Computed values

With r²SCAN, we obtain for the Al2AsSb (11-20) surface in P3m1 (10.4-Å-thick slab) an EA of 3.79 eV. With HSEsol, we obtain for the Cu2SnS3 (100) surface in Cmc2_1 (11.4-Å-thick slab) an EA of 4.41 eV. With LDA, we obtain for the (11-20) surface of MgPbSSe in P-6m2 (8.0 Å film) an EA of 3.72 eV. With TASK, we obtain for the MgGeO3 ilmenite (10-11) surface (16.4-Å-thick slab) an EA of 1.53 eV. With vdW-DF3-opt1, we obtain for Br at the I position in a sheet of La2GeI2 (1 in every 14 substituted) (remark: doubtful: the result may have an error that comes from the set-up or the analysis) an EA of 4.63 eV. Calculations on a (11-20) film of BeZnS2 (about 7 Å thick ({110} on the underlying cubic axes), with O for the outermost S) with LDA yield an EA of 3.75 eV. With rVV10, we obtain for an atomically thin sheet of ThNAt in P4/nmm (1L nanosheet) an EA of 3.15 eV. Calculations on the Cd2SeTe (010) surface in Cm (4.5-Å-thick slab) with HSE06 yield an EA of 3.24 eV. With GAM, we obtain for the BaMg2S3 (010) surface in Immm (12.9-Å-thick slab) an EA of 2.66 eV. Calculations on the (100) surface of Cd4ZnSeTe4 in I-4m2 (9.0 Å film) with HSE06 yield an EA of 3.67 eV. Calculations on an atomically thin sheet of SrO4Cl2 with GGA-PBEsol yield an EA of 2.00 eV. Calculations on the Pb2PdCl6 (001) surface in P2_1/c (4.0-Å-thick slab) with r²SCAN+rVV10 yield an EA of 4.91 eV. With vdW-DF-C09, we obtain for the (010) surface of YWN3 in Ama2 (21.7 Å film) an EA of 3.34 eV. With r²SCAN+D3(BJ), we obtain for a sheet of TiS2 in R3m (1 layer) an EA of 6.03 eV. With r²SCAN, we obtain for the BaCaCdAs2 (110) surface in Cmc2_1 (8.6-Å-thick slab) an EA of 2.04 eV. With HISS, we obtain for an atomically thin sheet of SiS in Cmc2_1 (1L nanosheet) (remark: doubtful: this k-mesh is coarse for a metal) an EA of 4.50 eV.